Within DD-r2SCAN, a C–C defect pair (CGe–CGe) in alpha-germanium (net spin 0 μB at charge -2 and 1 μB at charge -3, in a metastable form at charge -2) (remark: a lower electronic state was found; the pair isn't bound at some charges; other motions may carry the capture; such barriers missed their lab check, and real ones can be far lower) is found to have a hole capture barrier from Marcus theory (initial charge state -3) of 0.41 eV.